Calculations on polar orthorhombic (Pca21) ZrO2 with Si on 6.25% of the cation sites ((111) film at +1% biaxial strain, one quasi-random Zr30Si2O64 cell, uniform polarization reversal through the tetragonal structure) with PBEsol (remark: the same calculation in r2SCAN+rVV10 missed its lab check; the polar phase is strongly distorted; real films switch at far lower fields) yield an intrinsic coercive field from the maximum slope of the switching path, forward of 11.0 MV/cm and an E_c (intrinsic, max. path slope, backward) of 22.8 MV/cm.
Calculations on an N atom (bonded to H and 2 C, and to W of the surface) of intact adsorbed imidazole on bare (110)-oriented tungsten surface (adsorbed at a surface density of 0.88 × 10¹⁴ per cm²) with PBEsol ΔSCF on r²SCAN+rVV10 geometries (remark: not checked against measurements) yield a core-level N 1s binding-energy shift (relative to N bonded to H and 2 C in gaseous imidazole, after adding the adsorbate-free surface's work function) of -1.92 eV.
With B3LYP-D4/C-PCM, we obtain for HF-induced splitting of Si(CH₃)₂(NH₂)-NHSiH₃ (SiCN model cluster) at its Si–N bond with H₃O⁺ as co-reactant under aqueous conditions (reactants plus 3 explicit H2O, preformed etchant complex conc. 1 M, associative mechanism) (remark: this method missed its lab check; ωB97M-V's Si-N barriers are far below those from measured etch rates) a Gibbs free energy at 25 °C of the upper point relative to the lower point (points taken from the ωB97M-V barrier) of 37.8 kJ/mol.
Calculations on a Zn atom (bonded to 5 O; 3.59 Å from the defect) at an O vacancy (charge 0; the missing O was bonded to 1 Ga and 2 Zn; nearest metals Ga at 1.5 Å, Zn at 1.7 Å, Zn at 1.9 Å, Ga at 2.7 Å and Ga at 2.7 Å) in amorphous InGaZnO₄ generated with a cooling rate of 270 K/ps with r²SCAN (remark: such values missed their lab check; a learned potential made the glass; includes a lasting rearrangement of the glass) yield a ⁶⁷Zn quadrupole coupling constant (C_Q) of 19.2 MHz and a η_Q of 0.28.
Calculations on a single Cu adatom on Cu(100) with a 3:1 Cu:Mn mixed surface layer with RPBE (remark: the same calculation in r2SCAN+rVV10 missed its lab check on metal adatoms; the added element's arrangement is assumed) yield an adsorption energy relative to the free atom (negative = bound) of -2.564 eV.
Calculations on interstitial Cu diffusion in zirconium nitride (Fm3̄m) with r²SCAN (remark: not checked against measurements) yield an E_m (3D) of 0.92 eV, a dissolution energy of Cu at the rate-limiting saddle point (reference: bulk copper) of 8.03 eV, an E_int − E_min, with E_int for the true interstitial and E_min for the lowest-energy form, on a host site of 0.16 eV and an interstitial migration energy E_m along a path that never takes a substitutional site of 0.76 eV.
With scalar-relativistic r²SCAN, we obtain for a free pair of neutral platinum and mercury atoms (lowest-energy state found, zero impact parameter, as a function of c.m. collision energy) (remark: not checked against measurements) an apsis of the collision at 300 eV of 1.042 angstrom, an apsis of the collision at 1000 eV of 0.792 angstrom and an apsis of the collision at 3000 eV of 0.597 angstrom.
With HSE06, we obtain for interstitial Ge diffusion in c-indium oxide (path: the lowest for long-range travel, charge +2) (remark: not checked against measurements) a migration energy barrier of 0.93 eV.
Calculations on a Zn atom (bonded to 4 O at 1.90 to 2.17 Å) in amorphous phase of In-Ga-Zn-O with 1:3:2 cation stoichiometry (melt-quench model no. 3, without defects) with r²SCAN (remark: such values missed their lab check; a learned potential made the glass; the sign means little, as η is near 1) yield a ⁶⁷Zn quadrupole coupling constant (C_Q) of 23.4 MHz and a η_Q of 1.
Calculations on ZrNiH (Cmcm) (r2SCAN-relaxed structure, a < c < b) with HSE06 + Boltzmann transport with a constant relaxation time (remark: the same calculation in r2SCAN missed its lab check on Hall coefficients for a constant mean free path; so anisotropic that a polycrystal's value can lie far from the mean) yield an initial slope dρ_H/dB of the ordinary Hall resistivity for B ∥ a at 295 K (negative if electron-like) of -0.024 ×10⁻¹⁰ m³/C, an ordinary low-field Hall coefficient R_H for B ∥ b at 295 K (negative for electrons) of 0.555 ×10⁻¹⁰ m³/C, a low-field ordinary Hall coefficient R_H at 295 K for B ∥ c of 2.21 ×10⁻¹⁰ m³/C and an orientationally averaged weak-field ordinary Hall coefficient at 295 K of 0.914 ×10⁻¹⁰ m³/C.
With r²SCAN+rVV10, we obtain for the etch step Cl2(g) → 2 Cl (each on 3 Ag) (Cl2 breaking its Cl-Cl bond) on bare Ag(111) (1.15 nm² cell) a zero-point correction to ΔE_r, infinitely separated reactants to product of 0.01 eV.
Calculations on an O atom (bonded to 3 Ga; 3.59 Å from the defect) at interstitial H (charge -1; as H on metal; nearest metals Ga at 1.6 Å, In at 2.5 Å, Ga at 3.0 Å, Ga at 3.2 Å and Ga at 3.5 Å) in amorphous InGaO_x (In/Ga = 1/5) with HSE06 on r²SCAN geometries (remark: such values missed their lab check; a learned potential made the glass; usually not the lowest form at this charge) yield a ¹⁷O NMR quadrupolar coupling parameter C_Q of 5.30 MHz.
Calculations on the process C₅F₁₂(g) + e⁻ → CF₃CF₂CFCF₂CF₃⁺(g, rearranged) + F(g) + 2e⁻ (parent molecule: perfluoropentane) with r²SCAN-D4//ωB97X-D3(BJ) yield a 0 K thermochemical threshold energy of 13.99 eV.
Calculations on Si vacancy in Mo3Si (Pm-3n) with r²SCAN + dilute-defect thermodynamics (remark: this method missed its lab check on diffusion in compounds) yield an E_f^eff (300 °C, stoichiometric) of 3.02 eV, an apparent activation energy of defect formation at 300 °C for a 0.2 at.% Mo excess of 1.58 eV and an apparent activation energy of defect formation at 300 °C for a 0.2 at.% Si excess of 4.47 eV.
With r²SCAN, we obtain for the V_As–Hᵢ center in CuAu-type InGaAs₂ (In and Ga in alternate (001) planes (the real alloy is mostly random), charge +2, atom: In with 1 H at 2.02 Å and 3 As at 2.61 to 2.66 Å, 2.0 Å from the defect) a QTAIM atomic charge of In in the ground state of 0.74 e and a shift in the QTAIM atomic charge of In from its value in the defect-free crystal of 0.03 e.
With optB88-vdW//r²SCAN+rVV10, we obtain for H2 adsorbed on a full inhibitor layer of 3-hexyne (bound by hexyne → C6H9* + ½ H2; 3.3 per nm²) on Mo (110), bare (supercell area of 1.54 nm²) (remark: r2SCAN+rVV10 missed its lab check on layers' densities and losses; the reference surface relaxed to a lower form) a non-dissociative adsorption energy (negative if bound) of -0.01 eV.
Calculations on (In, Nb)-codoped t-HfO₂ (P42/nmc) with dopants on 3.12% and 3.12% of cation sites, respectively (unstressed, disorder represented by a single Hf₃₀InNbO₆₄ quasirandom cell) with r²SCAN+rVV10 yield a cell volume per cation of 33.06 Å3.
Calculations on chromium-doped Hf₀.₅Zr₀.₅O₂ in the polar Pca2_1 phase, Cr on 12.5% of cation sites with compensating V_O on 3.12% of O sites (unstressed, disorder represented by a single Hf₁₄Zr₁₄Cr₄O₆₂ quasirandom cell) with r²SCAN+rVV10 (remark: not checked against measurements) yield an orientationally averaged ε_∞ of 4.97.
Calculations on c-CH₂CH₂CH₂CHCH on CoAl(110) with mixed Al/Co termination with detailed balance with unit sticking on optB88-vdW//rev-vdW-DF2 (remark: the same calculation in rev-vdW-DF2 missed its lab check on binding energies) yield a base-10 logarithm of the desorption rate constant in s⁻¹ at 200 °C of 4.8, a base-10 logarithm of the desorption rate constant in s⁻¹ at 300 °C of 7.1 and a base-10 logarithm of the desorption rate constant in s⁻¹ at 400 °C of 8.6.
With PBEsol, we obtain for Hf₀.₅Zr₀.₅O₂ in the monoclinic P21/c phase (polar-phase (111) in-plane lattice, ε_∥ = +3%, this phase in its lowest-energy epitaxial orientation, single quasirandom Hf₁₆Zr₁₆O₆₄ supercell) (remark: not checked against measurements) an energy referenced to the polar Pca21 film of -57.7 meV per formula unit.
With transition-state theory on r²SCAN+rVV10, we obtain for the reaction MoCl5 → MoCl4* + Cl* at a full inhibitor layer of butanethiol (bound by BuSH → C4H9S* + ½ H2; 5.7 per nm²) on bare Ru(0001) (1.57 nm² cell, gas at 10 Pa) (remark: not checked against measurements; each molecule is taken to wait as the bound ion; from a constrained structure, not a true saddle; the adsorbed precursor is ionized, so this holds only at about one per cell; the inhibitors move aside, over an unknown barrier; the top may be a constrained point on the way into the layer; with estimated vibrations) a log10 of the net rate per site in s⁻¹ at 250 °C, ignoring competing reactions of -6.6, a log10 of the net rate per site in s⁻¹ at 400 °C, ignoring competing reactions of -4.2 and a log10 of the net rate per site in s⁻¹ at 550 °C, ignoring competing reactions of -3.9.
With transition-state theory on HSE06-D3(BJ)//r²SCAN+rVV10, we obtain for the reaction Ge-H* + GeH4 → Ge-GeH3* + H2 on hydrogen-passivated Si₀.₅Ge₀.₅(100)-(2×1) surface with a single H on every dimer atom (1.22 nm² supercell, gas pressure 10 Pa) (remark: r2SCAN+rVV10 missed its lab check on sticking probabilities; one random arrangement of the alloy) an activation energy of the reaction from the adsorbed state, from the local Arrhenius slope at 250 °C of 2.01 eV, a base-10 logarithm of the unimolecular rate constant from the adsorbed state in s⁻¹ at 250 °C of -7.1, a base-10 logarithm of the reverse rate coefficient in s⁻¹ at 250 °C of -13.5 and a log10 of the reactive uptake coefficient at 250 °C of -19.1.
With LAK on r²SCAN geometries, we obtain for an O atom (bonded to 1 In, 2 Ga and 1 Zn; 3.45 Å from the defect) at interstitial H (charge +1; as a hydroxyl; nearest metals Ga at 2.5 Å, Zn at 2.6 Å, Zn at 2.6 Å, Ga at 2.7 Å and In at 2.7 Å) in amorphous In-Ga-Zn oxide (In:Ga:Zn = 1:1:2) (remark: such values missed their lab check; a learned potential made the glass) a ¹⁷O NMR quadrupolar coupling parameter C_Q of 3.16 MHz.
Calculations on the gas-phase dissociation FeH(CO)3 → FeH(CO)2 + CO with B2GP-PLYP-D3(BJ)//ωB97X-D3(BJ) (remark: not checked against measurements; a ground state's spin is unsure; spin-contaminated) yield a bond dissociation energy (BDE) at 0 K of 2.49 eV.